Calculated properties

ordered In$_{0.5}$Ga$_{0.5}$P in P3m1, +1.5% biaxial strain in (0001), no Poisson relaxation by vdW-DF-cx → hole effective mass (harmonic mean over directions) 0.156 m₀
Sr4CuAg3Zn2 in Cm, +2% biaxial strain in the (001) plane, other dimensions held by SG4 → N(E) within ~0.2 eV of E$_F$ 0.521 states/eV per atom
Ba$_2$CaSe$_3$ in P-3m1 by HSE → volume 32.8 Å³ per atom
C40 TaGe$_2$ by SCAN → formation energy -0.24 eV per atom
Cs$_2$CdSnTeSe$_3$ in Cmc2$_1$ by GGA-PBEsol → hole effective mass (harmonic mean over directions) 0.537 m₀, ΔE relative to the Cm configuration -5.009 meV/atom
CuPtNi$_2$Al$_2$ in Amm2 by r2SCAN+rVV10 → formation energy -0.51 eV per atom
ordered Mg$_{0.75}$Hg$_{0.25}$Se in Pmm2 by SevenNet-l3i5 (machine-learned potential) → incompressibility 43 GPa
tetragonal ZnB2O4 (zinc metaborate) in #87 by HSE → formation energy -2.13 eV per atom
Ru$_5$Co$_3$ in Im-3m by GGA-PBEsol (remark: doubtful) → N(E) within ~0.2 eV of E$_F$ 1.771 states/eV per atom, degree of spin polarisation around E$_F$ -35.10 %, largest atomic spin magnetic moment 1.252 Bohr magnetons
WSnS$_4$ in Cm by HSE → calculated band gap 0.00 eV
Mo2Ir3Co3 in P-6m2 by PBEsol+DMFT → maximum long-time d-shell magnetic moment in the paramagnetic phase 0.405 Bohr magnetons, largest equal-time local magnetic moment of any d shell 1.774 Bohr magnetons, mass enhancement m*/m 1.535
Fe$_8$Ag in I4/mmm by PET-OMat-S (machine-learned potential) → formation energy 0.16 eV per atom